According to r2SCAN meta-GGA, LaN2 (C2/c) has a stiffness coefficient c$_{11}$ of 208 GPa, a stiffness coefficient c$_{12}$ of 71.0 GPa, a stiffness coefficient c$_{13}$ of 74.4 GPa, a stiffness coefficient c$_{22}$ of 153 GPa, a stiffness coefficient c$_{23}$ of 85.5 GPa and a stiffness coefficient c$_{33}$ of 151 GPa.

According to r2SCAN meta-GGA, the Ti-W compound TiW$_{3}$ (Immm) has a stiffness coefficient c$_{44}$ of 113 GPa, a stiffness coefficient c$_{55}$ of 96.0 GPa and a stiffness coefficient c$_{66}$ of 83.2 GPa.

At the r2SCAN meta-GGA level, the Ca-Ag-Al compound CaAgAl$_{3}$ (I4mm) shows a stiffness coefficient c$_{11}$ of 109 GPa, a stiffness coefficient c$_{12}$ of 33.8 GPa, a stiffness coefficient c$_{13}$ of 60.6 GPa, a stiffness coefficient c$_{33}$ of 101 GPa, a stiffness coefficient c$_{44}$ of 39.4 GPa and a stiffness coefficient c$_{66}$ of 42.6 GPa.

According to r2SCAN meta-GGA, the Ti-Mn-Ga compound TiMn$_{2}$Ga$_{5}$ (I4/mmm) has a stiffness coefficient c$_{11}$ of 193 GPa, a stiffness coefficient c$_{12}$ of 45.8 GPa, a stiffness coefficient c$_{13}$ of 51.2 GPa, a stiffness coefficient c$_{33}$ of 190 GPa, a stiffness coefficient c$_{44}$ of 73.6 GPa and a stiffness coefficient c$_{66}$ of 75.4 GPa.